Calculated properties

Cu₃TaTe₂Se₂ (Cmm2, no. 35), temperature: 900, bands: hse06, carriers: electrons, doping: 19
functional: r2SCAN's bands fitted to HSE06's (with spin-orbit coupling)
HSE06+SOC band gap of the bands used: 1.87 eV

SrBi₃ (Pm3̄m, no. 221)
functional: isotropic Eliashberg theory in r2SCAN
superconducting T_c within the isotropic approximation to Eliashberg theory: 4.8 K
lab value: superconducting temperature 5.62 K (L1_2)

KCdBr₃ (R3̄, no. 148)
functional: r2SCAN meta-GGA
rigidity modulus: 6 GPa
Young's modulus (Y): 18 GPa

ilmenite-type zinc metagermanate
functional: r2SCAN meta-GGA
rigidity modulus: 63 GPa
Young's modulus (Y): 170 GPa

Bi₃TiO₇ (C222₁, no. 20)
functional: r2SCAN meta-GGA
ΔE_f: -1.75 eV per atom

Ta₆PtAl (Pm3̄, no. 200)
functional: r2SCAN meta-GGA
cell volume per atom: 17.2 A^3/atom

CsInO₂ (Pbca, no. 61)
functional: r2SCAN+rVV10
cell volume per atom: 20.6 A^3/atom

TaVO5 (Pnma)
functional: HSE06 hybrid DFT
calculated VBM–CBM gap: 3.54 eV

Ga₂Si₃Se₂ (P3̄m1, no. 164)
functional: HSE06 hybrid DFT
calculated VBM–CBM gap: 1.55 eV

Li₂SrSiTe₂Se₂ (Fmm2, no. 42)
functional: r2SCAN+rVV10
cell volume per atom: 26.0 A^3/atom

YRuBeB (Pna21), (100) surface
functional: r2SCAN meta-GGA
surface energy σ: 2.18 J m⁻²

Co₈Pt (I4/mmm, no. 139)
functional: r2SCAN+DMFT at 600 K with a fixed double counting
resistivity change with the assumed scattering rate scaled by 0.1: 46 %